At the HSE06 level, Ni_i in amorphous Si0.4N0.4O0.2 (site-averaged) (remark: this method missed its lab check in oxides; a learned potential made the glass) shows a vertical level above valence band (charge +2 to +1) of 1.79 eV, a vertical level below conduction band (charge +2 to +1) of 2.90 eV, a vertical level above valence band (charge 0 to +1) of 0.86 eV and a vertical level below conduction band (charge 0 to +1) of 3.84 eV. According to HSE06, Zr_Hf in amorphous Hf0.3333O0.6667 (site-averaged) (remark: this method missed its lab check; a learned potential made the glass; only 1 of 6 sites gave a value) has a vertical level above valence band (charge +1 to 0) of 2.37 eV and a vertical level below conduction band (charge +1 to 0) of 3.06 eV. According to HSE06, Zr_Ga in amorphous Ga0.4O0.6 (site-averaged) (remark: this method missed its lab check; a learned potential made the glass; only 1 of 6 sites gave a value) has a vertical level above valence band (charge -1 to 0) of 1.51 eV and a vertical level below conduction band (charge -1 to 0) of 2.24 eV. At the HSE06 level, Gd_Ta in amorphous Ta0.2857O0.7143 (site-averaged) (remark: this method missed its lab check; a learned potential made the glass) shows a vertical level above valence band (charge -1 to -2) of 3.45 eV and a vertical level below conduction band (charge -1 to -2) of 1.43 eV. According to HSE06, Li_Si in amorphous Si–N (42.9 at.% Si and 57.1 at.% N) (site-averaged) (remark: this method missed its lab check in oxides; a learned potential made the glass; only 1 of 6 sites gave a value) has a vertical level above valence band (charge -2 to -1) of 0.53 eV and a vertical level below conduction band (charge -2 to -1) of 3.38 eV. At the HSE06 level, V_In in amorphous In0.1429Ga0.1429Zn0.1429O0.5714 (site-averaged) (remark: this method missed its lab check; a learned potential made the glass; only 2 of 6 sites gave a value) shows a vertical level above valence band (charge -3 to -2) of 0.74 eV and a vertical level below conduction band (charge -3 to -2) of 1.96 eV. According to HSE06, P_O in amorphous W0.25O0.75 (site-averaged) (remark: this method missed its lab check; a learned potential made the glass) has a vertical level above valence band (charge -1 to 0) of 1.51 eV and a vertical level below conduction band (charge -1 to 0) of 2.27 eV. At the HSE06 level, Sc on Hf's site in amorphous HfSiO4 (mean over sites) (remark: this method missed its lab check; a learned potential made the glass) shows a vertical level above valence band (charge 0 to -1) of 2.77 eV and a vertical level below conduction band (charge 0 to -1) of 3.17 eV. At the HSE06 level, Si on O's site in amorphous LaAlO3 (mean over sites) (remark: this method missed its lab check; a learned potential made the glass; often inside a band) shows a vertical level above valence band (charge 0 to -1) of 5.65 eV and a vertical level below conduction band (charge 0 to -1) of -0.38 eV. According to HSE06, interstitial N in amorphous AlN (mean over sites) (remark: this method missed its lab check in oxides; a learned potential made the glass; only 1 of 6 sites gave a value) has a vertical level above valence band (charge -1 to 0) of 0.10 eV and a vertical level below conduction band (charge -1 to 0) of 3.32 eV. At the HSE06 level, V_O in amorphous La0.1818Hf0.1818O0.6364 (site-averaged) (remark: this method missed its lab check; a learned potential made the glass; only 2 of 6 sites gave a value) shows a vertical level above valence band (charge 0 to -1) of 5.19 eV and a vertical level below conduction band (charge 0 to -1) of 0.18 eV. According to HSE06, Ni_Si in amorphous Hf0.1818Si0.1818N0.1818O0.4545 (site-averaged) (remark: this method missed its lab check in oxides; a learned potential made the glass; only 3 of 6 sites gave a value) has a vertical level above valence band (charge 0 to -1) of 2.05 eV and a vertical level below conduction band (charge 0 to -1) of 2.31 eV.